compound  symmetry  functional  result
triclinic BeInAlTe$_{3}$Se  P1  r²SCAN  hole effective mass (harmonic mean over directions) 0.370 mₑ; polycrystalline shear modulus in the Voigt-Reuss-Hill approximation 22.26 GPa; polycrystalline Young's modulus (Hill) 55.87 GPa; maximum zone-centre phonon frequency ω$_{max}$ of the modelled cell 448.7 cm⁻¹; ΔE$_{mix}$ vs. I$\bar{4}$ BeInAlSe$_{4}$ and I$\bar{4}$ BeInAlTe$_{4}$ 11.40 meV/atom; Poisson's ratio (Hill) 0.255
orthorhombic ZrPbS$_{3}$Se  Cmc2$_{1}$  r2SCAN+D3(BJ)  hole effective mass (harmonic mean over directions) 0.536 mₑ; maximum zone-centre phonon frequency ω$_{max}$ of the modelled cell 530.1 cm⁻¹
rhombohedral Ge$_{5}$SSe$_{3}$Te  R3m  r²SCAN  hole effective mass (harmonic mean over directions) 0.393 mₑ
monoclinic MgSbSe$_{2}$Br  C2/m  mTASK  hole effective mass (harmonic mean over directions) 1.650 mₑ